DFT results

Co (P63/mmc), randomly placed interstitial C atoms, 12.0 per 100 lattice sites, begun with parallel moments
functional: GGA-PBEsol
rough proportion of the projected density of states (PDOS) at the Fermi energy due to cobalt: 99 %
rough proportion of the projected density of states (PDOS) at the Fermi energy due to carbon: 1 %